First-principles data

| formula | case | functional | remark | result |
|---|---|---|---|---|
| the reaction H2O* + I* → HI* + OH* on W(110) | - | rev-vdW-DF2 | - | d_TS(O-H), breaking bond 1.91 angstrom; H-I bond length in the transition state (forming bond) 1.72 angstrom; magnitude of the imaginary frequency at the transition state in the rigid-slab approximation 279 cm-1; net charge on the adsorbate at the saddle point (Bader partitioning) -0.60 e; zero-point vibrational energy correction to the forward reaction barrier -0.14 eV |
| H abstraction from CH3CH2OH* by Me-amd* yielding CH3CH2O* and HMe-amd* on the (111) surface of nickel | HMe-amd: N,N'-dimethylacetamidine, Me-amd: N,N'-dimethylacetamidinate | rev-vdW-DF2 | - | d_TS(O-H), breaking bond 1.22 angstrom; N-H bond length in the transition state (forming bond) 1.29 angstrom; magnitude of the imaginary frequency at the transition state in the rigid-slab approximation 911 cm-1; net charge on the adsorbate at the saddle point (Bader partitioning) -0.74 e; zero-point vibrational energy correction to the forward reaction barrier -0.14 eV |
| the reaction H2O* → OH* + H* on Al/Co-terminated CoAl(110) | - | rev-vdW-DF2 | - | d_TS(O-H), breaking bond 1.32 angstrom; magnitude of the imaginary frequency at the transition state in the rigid-slab approximation 1201 cm-1; net charge on the adsorbate at the saddle point (Bader partitioning) -0.56 e; zero-point vibrational energy correction to the forward reaction barrier -0.20 eV |
| CH3OH* + Cl* → CH3O* + HCl* on Ir(111) (7.8 Cl/nm² precoverage) | 1.03 nm² cell | rev-vdW-DF2 | the barrier may be too high, as the path starts above the reactants' lowest state; the layer rearranges into a higher form than its reference, and a lower one may exist; the search may have missed a lower arrangement of the layer | d_TS(O-H), breaking bond 1.29 angstrom; H-Cl bond length in the transition state (forming bond) 1.51 angstrom; magnitude of the imaginary frequency at the transition state in the rigid-slab approximation 639 cm-1; net charge on the adsorbate at the saddle point (Bader partitioning) -0.41 e; zero-point vibrational energy correction to the forward reaction barrier -0.16 eV |
| the reaction CH3OH* + Br* → CH3O* + HBr* on Mo(321) | - | rev-vdW-DF2 | - | d_TS(O-H), breaking bond 1.77 angstrom; H-Br bond length in the transition state (forming bond) 1.53 angstrom; magnitude of the imaginary frequency at the transition state in the rigid-slab approximation 81 cm-1; net charge on the adsorbate at the saddle point (Bader partitioning) -0.64 e; zero-point vibrational energy correction to the forward reaction barrier -0.15 eV |
| H2O* + Cl* → HCl* + OH* on Rh(111) (6.0 Cl/nm² precoverage) | 1.01 nm² cell | rev-vdW-DF2 | the barrier may be too high, as the path starts above the reactants' lowest state | d_TS(O-H), breaking bond 1.30 angstrom; H-Cl bond length in the transition state (forming bond) 1.48 angstrom; magnitude of the imaginary frequency at the transition state in the rigid-slab approximation 266 cm-1; net charge on the adsorbate at the saddle point (Bader partitioning) -0.51 e; zero-point vibrational energy correction to the forward reaction barrier -0.17 eV |
| the reaction H2O* + I* → HI* + OH* on Al/Rh-terminated RhAl(110) | - | rev-vdW-DF2 | - | d_TS(O-H), breaking bond 4.21 angstrom; H-I bond length in the transition state (forming bond) 1.65 angstrom; magnitude of the imaginary frequency at the transition state in the rigid-slab approximation 97 cm-1; net charge on the adsorbate at the saddle point (Bader partitioning) -0.64 e; zero-point vibrational energy correction to the forward reaction barrier -0.13 eV |
| reaction Hdmap* → dmap* + H* on Ni/Si-terminated NiSi(111) | Hdmap: 1-dimethylamino-2-propanol, dmap: 1-dimethylamino-2-propoxide | rev-vdW-DF2 | - | d_TS(O-H), breaking bond 1.27 angstrom; magnitude of the imaginary frequency at the transition state in the rigid-slab approximation 1257 cm-1; net charge on the adsorbate at the saddle point (Bader partitioning) -0.50 e; zero-point vibrational energy correction to the forward reaction barrier -0.16 eV |